DFT results

Formula  Case  Theory  Remark  HOMO energy relative to the polar Pca2_1 film, anion-aligned [eV]  ΔE_CBM vs polar Pca21 film (anion alignment) [eV]
Ge-doped polar orthorhombic ZrO2 (Pca2₁) with Ge on 6.25% of cation sites  epitaxially strained to the (111) plane of the polar phase at 0% biaxial strain, in its own lowest-energy orientation, single Zr30Ge2O64 SQS  HSE06 on r2SCAN+rVV10 geometries  not checked against measurements  0.00  0.00
polar orthorhombic (Pca21) HfO2 with Mg on 3.12% of the cation sites and compensating vacancies on 1.56% of the O sites  clamped to the polar phase's (001) plane at +3% biaxial strain, in its own lowest orientation, one quasi-random Hf31MgO63 cell  HSE06 on r2SCAN+rVV10 geometries  not checked against measurements  -0.01  0.05
Pbca-ZrO2 (antipolar orthorhombic polymorph)  in-plane cell vectors of the polar phase's (111) plane scaled by +2% biaxial strain, own orientation of lowest energy  HSE06 on r2SCAN+rVV10 geometries  not checked against measurements  -0.07  -0.26
polar orthorhombic (Pca21) ZrO2 with Al on 6.25% of the cation sites and compensating vacancies on 1.56% of the O sites  clamped to the polar phase's (111) plane at +1% biaxial strain, in its own lowest orientation, one quasi-random Zr30Al2O63 cell  HSE06 on r2SCAN+rVV10 geometries  not checked against measurements  0.00  0.00
tetragonal (P42/nmc) ZrO2 with Ce on 6.25% of the cation sites  clamped to the polar phase's (111) plane at 0% biaxial strain, in its own lowest orientation, one quasi-random Zr30Ce2O64 cell  HSE06 on r2SCAN+rVV10 geometries  not checked against measurements  -0.21  0.10
non-polar orthorhombic (Pbcn) HfO2 with Ce on 6.25% of the cation sites  clamped to the polar phase's (001) plane at -1% biaxial strain, in its own lowest orientation, one quasi-random Hf30Ce2O64 cell  HSE06 on r2SCAN+rVV10 geometries  not checked against measurements  -0.34  -0.23
polar Pca2₁ phase of HfO2 with 3.12 cat.% Ca and compensating vacancies on 1.56% of O sites  epitaxially strained to the (001) plane of the polar phase at 0% biaxial strain, in its own lowest-energy orientation, single Hf31CaO63 SQS  HSE06 on r2SCAN+rVV10 geometries  not checked against measurements  0.00  0.00
P21/c Hf0.5Zr0.5O2 with 6.25% of the cations replaced by Ti  epitaxially strained to the (111) plane of the polar phase at -1% biaxial strain, in its own lowest-energy orientation, single Hf15Zr15Ti2O64 SQS  HSE06 on r2SCAN+rVV10 geometries  not checked against measurements; the monoclinic phase is strongly distorted  -0.17  0.13